formula  symmetry  theory  result
C$_7$H$_{10}$ClN$_3$O$_3$S  P-1  r2SCAN+rVV10  nearest-neighbour H–N distance 1.01 Å; nearest-neighbour C–H distance 1.08 Å; nearest-neighbour C–N distance 1.33 Å; NN C–C separation 1.39 Å; nearest-neighbour O–S distance 1.46 Å; nearest-neighbour C–Cl distance 1.73 Å
Ti$_2$NbSe$_6$  C2/m  r2SCAN+rVV10  nearest-neighbour Ti–Se distance 2.54 Å; nearest-neighbour Nb–Se distance 2.58 Å
BaCuInF$_7$  C2/c  r2SCAN+U  nearest-neighbour Cu–F distance 1.86 Å; nearest-neighbour In–F distance 2.02 Å; nearest-neighbour Ba–F distance 2.67 Å
BaZn6Al2  P4/mmm  DFT-r2SCAN  nearest-neighbour Zn–Al distance 2.61 Å; NN Zn–Zn separation 2.69 Å; nearest-neighbour Ba–Al distance 3.47 Å
SrAgGe  Imm2  DFT-r2SCAN  nearest-neighbour Ag–Ge distance 2.74 Å; nearest-neighbour Sr–Ge distance 3.21 Å; nearest-neighbour Sr–Ag distance 3.24 Å
TiCo$_4$Ga$_3$  I4/mmm  DFT-r2SCAN  nearest-neighbour Co–Ga distance 2.48 Å; nearest-neighbour Ti–Co distance 2.51 Å
K$_3$SrCm$_2$O$_6$  C2/m  DFT-r2SCAN  shortest Cm–O bond length 2.27 Å; nearest-neighbour Sr–O distance 2.50 Å; nearest-neighbour K–O distance 2.69 Å
Rb$_2$(SH)Br  P2$_1$/m  r2SCAN+rVV10  nearest-neighbour H–S distance 1.35 Å; nearest-neighbour Rb–S distance 3.37 Å; nearest-neighbour Rb–Br distance 3.40 Å
La$_2$Ga$_2$Al$_5$  P4/mmm  DFT-r2SCAN  NN Ga–Ga separation 2.45 Å; nearest-neighbour Ga–Al distance 2.65 Å; nearest-neighbour La–Al distance 3.04 Å; nearest-neighbour La–Ga distance 3.27 Å
Li2InPaBr8  P2/m  r2SCAN+rVV10  nearest-neighbour Li–Br distance 2.44 Å; nearest-neighbour Pa–Br distance 2.68 Å; nearest-neighbour In–Br distance 3.05 Å
Ba$_2$AgAs  R-3m  r2SCAN+rVV10  nearest-neighbour Ba–As distance 3.25 Å; nearest-neighbour Ba–Ag distance 3.55 Å
Fe$_2$CoZnC  C2/m  DFT-r2SCAN  nearest-neighbour Co–C distance 1.89 Å; nearest-neighbour Fe–C distance 1.91 Å; nearest-neighbour Co–Zn distance 2.64 Å
Na3YSb2Te6  C2/m  r2SCAN+rVV10  nearest-neighbour Sb–Te distance 3.07 Å; nearest-neighbour Y–Te distance 3.09 Å; nearest-neighbour Na–Te distance 3.19 Å
Ba3O2  I41md  r2SCAN+rVV10  nearest-neighbour Ba–O distance 2.52 Å
RbNa$_6$BiO$_6$  R-3m  DFT-r2SCAN  nearest-neighbour Bi–O distance 2.17 Å; nearest-neighbour Na–O distance 2.27 Å; nearest-neighbour Rb–O distance 3.25 Å
Ba$_2$PdPt$_3$Ga$_4$  P-4m2  DFT-r2SCAN  nearest-neighbour Pd–Ga distance 2.56 Å; nearest-neighbour Pt–Ga distance 2.56 Å; nearest-neighbour Ba–Pd distance 3.40 Å
Ca$_2$Ru$_5$B$_4$  Fmmm  DFT-r2SCAN  nearest-neighbour Ru–B distance 2.09 Å; nearest-neighbour Ca–B distance 2.96 Å
Mg$_2$PdSn$_2$  C2/m  DFT-r2SCAN  nearest-neighbour Pd–Sn distance 2.70 Å; nearest-neighbour Mg–Pd distance 2.81 Å; nearest-neighbour Mg–Sn distance 2.83 Å
CrCoIrAl  F-43m  DFT-r2SCAN  nearest-neighbour Co–Al distance 2.54 Å; nearest-neighbour Cr–Co distance 2.54 Å; nearest-neighbour Cr–Ir distance 2.54 Å
Rb$_4$NiF$_6$  R-3c  r2SCAN+U  nearest-neighbour Ni–F distance 2.05 Å; nearest-neighbour Rb–F distance 2.70 Å
PbBi2Po2S2  R-3m  r2SCAN+rVV10  nearest-neighbour Pb–S distance 2.98 Å; nearest-neighbour Bi–S distance 3.02 Å; nearest-neighbour Bi–Po distance 3.10 Å
ScNi$_9$In$_2$  R-3m  DFT-r2SCAN  NN Ni–Ni separation 2.38 Å; nearest-neighbour Ni–In distance 2.74 Å; nearest-neighbour Sc–Ni distance 2.77 Å
MgMnAu$_2$  P4/mmm  DFT-r2SCAN  nearest-neighbour Mg–Au distance 2.80 Å; nearest-neighbour Mn–Au distance 2.80 Å
Sr$_4$SbNTe  Cmcm  r2SCAN+rVV10  nearest-neighbour Sr–N distance 2.54 Å; nearest-neighbour Sr–Sb distance 3.33 Å; nearest-neighbour Sr–Te distance 3.40 Å
In$_{11}$Sn  P6/mmm  DFT-r2SCAN  NN In–In separation 3.10 Å; NN Sn–Sn separation 3.20 Å
gallium oxychloride  Pmmn  r2SCAN+rVV10  nearest-neighbour Ga–O distance 1.93 Å; nearest-neighbour Ga–Cl distance 2.34 Å
BaAg$_2$GeS$_4$  I222  DFT-r2SCAN  nearest-neighbour Ge–S distance 2.22 Å; nearest-neighbour Ag–S distance 2.48 Å; nearest-neighbour Ba–S distance 3.30 Å
CeZn$_3$As$_3$  Ama2  DFT-r2SCAN  nearest-neighbour Zn–As distance 2.39 Å; nearest-neighbour Ce–As distance 3.00 Å
HfCrMn  Imma  DFT-r2SCAN  nearest-neighbour Cr–Mn distance 2.54 Å; nearest-neighbour Hf–Mn distance 2.92 Å
Pd6AuZn2  P42/mnm  DFT-r2SCAN  nearest-neighbour Pd–Zn distance 2.68 Å; nearest-neighbour Pd–Au distance 2.73 Å
AgSn$_4$Te$_5$  I4/mmm  r2SCAN+rVV10  nearest-neighbour Sn–Te distance 2.99 Å; nearest-neighbour Ag–Te distance 3.02 Å
BaTm$_2$NiO$_5$  Pnma  r2SCAN+U  nearest-neighbour Ni–O distance 1.99 Å; nearest-neighbour Tm–O distance 2.26 Å; nearest-neighbour Ba–O distance 2.66 Å